Simulation summary

Al2CS (I-42d, #122) by r2SCAN+D3(BJ) (remark: doubtful) => hole effective mass (harmonic mean over directions) 0.520 mₑ
Na3TeH (Pm-3m, #221), neutral H monovacancy, 40-atom cell, from the pure elements by LDA (remark: doubtful) => ΔEf 1.37 eV
CoNiB2 (Pm) by r2SCAN => theoretical density 7.454 g/cm3, mean nearest-neighbour (NN) spacing 1.930 Å, average bond length from Ni to its 7 closest atoms 2.126 Å, average bond length from Co to its 7 closest atoms 2.119 Å
LuAlH4F2 (I4/mmm, #139) by PBEsol => electron effective mass 0.72 mₑ
TaNb3O10 (P1), F substituting for O (site 2 of 10), 1 in 20 by r2SCAN => substitutional energy -0.72 eV
metacinnabar (mercuric sulfide), Pd atom occupying a Hg lattice site, 1 in 16 by r2SCAN+rVV10 => substitutional energy 1.10 eV
Mo-Ni compound MoNi8 (I4/mmm, #139), neutral Mo antisite on the Ni site (next to 2 Mo and 10 Ni), 27-atom cell by GAM => average DOS within approximately ±0.4 eV of the Fermi level 1.210 states/eV per atom
Y4SnPTe2 (P2/m, #10), S atom occupying a Te lattice site (site 1 of 2), 1 in 8 by r2SCAN+SOC => average DOS within approximately ±0.4 eV of the Fermi level 0.287 states/eV per atom
Nb-Cr compound Nb5Cr (Cmmm, #65), (010)-oriented surface, 6.7 Å film by mBEEF => electron work function 4.53 eV
Sr-Ag-Zn compound Sr3Ag9Zn2 (Immm, #71), Ca atom occupying a Sr lattice site (16-fold site), 16.7% Ca by r2SCAN => lattice parameter along the a axis 4.672 Å, b lattice parameter 10.02 Å, lattice constant c 13.23 Å, average distance from the dopant site to its 16 nearest neighbors 3.466 Å, change in cell volume per atom -0.838 %
U-Ni-Zn compound UNi4Zn (F-43m, #216), Hf atom occupying a U lattice site, 1 in 4 by HSE06 => average DOS within approximately ±0.4 eV of the Fermi level 0.600 states/eV per atom
HfPtGe (hafnium platinum germanide) (P-62m, #189), (10-10)-oriented surface, 11.6 Å film by HSE06 (remark: doubtful: it includes the strain energy of another functional's geometry) => surface formation energy 2.34 J/m2
Zr-Ni-Ag compound Zr2Ni2Ag (P4/mbm, #127) by EV93 => average DOS within approximately ±0.2 eV of the Fermi level 0.796 states/eV per atom
Mg-Rh-Bi compound Mg3Rh3Bi (R-3m, #166), Au atom occupying a Bi lattice site, 1 in 4 by rVV10 => average DOS within approximately ±0.4 eV of the Fermi level 0.285 states/eV per atom
LaRuIn4, (001) film, about 15 Å thick (on the ordered crystal's own axes), with Sn for the outermost In by HSE06 => calculated band gap Eg 0.00 eV
Y-Cu-Al compound YCu4Al2 (I4/mmm, #139) by r2SCAN => average DOS within approximately ±0.2 eV of the Fermi level 0.364 states/eV per atom
NbPO5 (P4/nmm), Ta substituting for Nb, 1 in 4 by LDA (remark: doubtful: it includes the strain energy of another functional's geometry) => substitutional energy -0.43 eV
Y3GaSi3 (Imm2), neutral Si vacancy (9-fold site), 35-atom cell by r2SCAN+SOC => average DOS within approximately ±0.4 eV of the Fermi level 0.499 states/eV per atom
Co9Ag7 (P3m1), Ni substituting for Co (site 8 of 9), 11.1% Ni by HSE06 (remark: doubtful: the cell isn't fully relaxed) => average DOS within approximately ±0.4 eV of the Fermi level 0.290 states/eV per atom, spin polarisation in the vicinity of the Fermi level -22.44 %, total magnetization of the cell 17.77 μ_B, maximum local spin moment 2.336 μ_B
Cr4SnS8 (chromium tin sulfide) (F-43m, #216), (001)-oriented surface, 15.0 Å film by LDA => calculated band gap Eg 0.00 eV
InGaSe3 (indium gallium selenide) (P21/m, #11), Cd atom occupying an In lattice site, 1 in 8 by rVV10 => lattice parameter along the a axis 6.977 Å, b lattice parameter 3.940 Å, lattice constant c 10.64 Å, average distance from the dopant site to its 5 nearest neighbors 2.784 Å, change in cell volume per atom -0.603 %
TiRu3P2 (titanium ruthenium phosphide) (Pmc21, #26), (110)-oriented surface, 9.8 Å film by r2SCAN => surface formation energy 2.29 J/m2
Fe-Pt-Ni compound Fe3PtNi4 (Cmmm, #65) by r2SCAN+rVV10 => mean atomic volume 11.6 A^3/atom
Nb-W-Pt compound Nb6WPt (I4/mmm, #139), (100)-oriented surface, 4.6 Å film by r2SCAN => mean nearest-neighbour (NN) spacing 2.654 Å, distance between the top and bottom atomic planes of the slab 2.218 Å, shortest interatomic distance 2.568 Å
La5NS4(010) surface (R-3m, #166), 7.9 Å film by BLYP => average DOS within approximately ±0.2 eV of the Fermi level 0.661 states/eV per atom
thallium manganese chloride(001) surface (Pnma, #62), 14.4 Å film by r2SCAN => maximum local spin moment 4.534 μ_B
AcFBrI, neutral Ac vacancy in a sheet, 36-atom cell by HSE06 (remark: doubtful) => E_vac − E_VBM 7.08 eV
ordered Ta0.25Nb0.75As0.5P0.5 (Cm, #8) by PET-MAD-S 1.6 (machine-learned potential) => enthalpy of formation -0.92 eV atom⁻¹
Rb2MoO2S2 (C2/c, #15) by SCAN0 => calculated maximum bandgap in the neighbourhood of the Fermi energy 4.093 eV, calculated HOMO-LUMO gap 4.093 eV
Ag4Zn5 (I4/mmm), In substituting for Zn (next to 4 Ag and 8 Zn), 1 in 15 by PBEsol => substitutional energy 0.40 eV
Cd6Te4SSe (Cm, #8) by PBEsol => enthalpy of formation -0.43 eV atom⁻¹
V3SnO8 (vanadium tin oxide) (P2, #3), neutral vanadium monovacancy (site 2 of 3), 24-atom cell by HSE06 => total magnetization of the cell 1 μ_B, maximum local spin moment 0.845 μ_B